r2SCAN+rVV10//rev-vdW-DF2 gives the elementary step HCOOH* → CHOH* + O* on I-covered Mo(110) with 5.3 preadsorbed I atoms per nm² (surface cell area 1.12 nm²) (remark: not checked against measurements) a reaction energy (each species adsorbed separately) of -1.07 eV.

optB88-vdW//rev-vdW-DF2 predicts that the reaction Al(N(CH3)2)(Cp)* → Al(Cp)* + N(CH3)2* on Al/Cu-terminated θ-CuAl2(101) (remark: this method puts whole depositions too far uphill) has a reaction energy (each species adsorbed separately) of 0.13 eV.

rev-vdW-DF2 gives AlH(CH$_{3}$)$_{2}$(ad) → Al(CH$_{3}$)$_{2}$(ad) + H(ad) on Al/Ni-terminated NiAl(110) precovered with CH$_{3}$ at 7.5 × 10¹⁴ cm⁻² (surface cell area 0.94 nm²) (remark: this method puts whole depositions too far uphill; the layer rearranges into a lower form than its reference; an adsorbed state may be short-lived; the layer rearranges into a higher form than its reference, and a lower one may exist; the layer has a lower arrangement that the search missed) a reaction energy (each species adsorbed separately) of -0.04 eV.

rev-vdW-DF2 gives HI decomposition (HI* → H* + I*) over Cl-modified Ru(0001) with 6.9 Cl adatoms per nm² (surface cell area 1.02 nm²) (remark: not checked against measurements) a reaction energy (each species adsorbed separately) of -1.24 eV.

RPBE//rev-vdW-DF2 predicts that SiFI3* → SiFI2* + I* on the Si-terminated Mo5Si3(110) surface (remark: not checked against measurements) has a reaction energy (each species adsorbed separately) of -1.36 eV.

rev-vdW-DF2 gives the reaction Rh(MeCp)(chd)* → Rh(chd)* + (MeCp)* on Rh(100) (chd: 1,3-cyclohexadiene) (remark: this method puts whole depositions too far uphill; an adsorbed state has a lower form, perhaps behind a barrier) a reaction energy (each species adsorbed separately) of -2.93 eV.

optB88-vdW//rev-vdW-DF2 gives the surface reaction SiH$_{3}$Cl* → SiH$_{3}$* + Cl* on silicon-terminated TaSi$_{2}$(10$\bar{1}$2) precovered with 7.9 CH$_{3}$/nm² (surface cell area 1.53 nm²) (remark: not checked against measurements; the surface itself rearranges; an adsorbed state may be short-lived; it may split as it lands; the layer has a lower arrangement that the search missed) a reaction energy (each species adsorbed separately) of -0.88 eV.

HSE06-D3(BJ)//r2SCAN+rVV10 predicts that the reaction Si2Cl6 → SiCl3* + SiCl3* (dissociative adsorption; SiCl3 = trichlorosilyl) on bare Ge(100), with buckled dimers (p(2×2)) (1.28 nm² cell) (remark: not checked against measurements) has a reaction energy (from the separated reactants to the product) of -2.79 eV.

RPBE//rev-vdW-DF2 gives the reaction Al(dmap)I2* → AlI$_{2}$* + dmap* on Al-terminated Ni$_{2}$Al$_{3}$(10$\bar{1}$1) (dmap: 1-dimethylamino-2-propoxide) (remark: this method puts whole depositions too far uphill) a reaction energy (each species adsorbed separately) of -0.66 eV.

RPBE//r2SCAN+rVV10 gives the reaction Ti(NMe2)4 → Ti(NMe2)3* + NMe2* (dissociative adsorption) on adsorbate-free Ta(110) (1.23 nm² surface cell) (remark: not checked against measurements) a reaction energy (from the separated reactants to the product, at the best site found) of -0.59 eV.

optB88-vdW//rev-vdW-DF2 gives scission of surface-bound CHC(C)O into surface-bound CCO and CH on the Al/Ru termination of RuAl(110) (remark: not checked against measurements) a reaction energy (each species adsorbed separately) of -0.82 eV.

RPBE//r2SCAN+rVV10 predicts that the reaction SiH3* + H* → SiH2* + H2(g) (elimination from an adsorbed fragment; the group's H leaves with the other site's H) at the two atoms of one dimer (Si-SiH3 and Si-H) on 2×1-reconstructed 3C-SiC(001) surface, otherwise fully H-terminated (1.52 nm² surface cell) (remark: not checked against measurements) has a reaction energy (to the separated products, at the best site found) of 1.62 eV.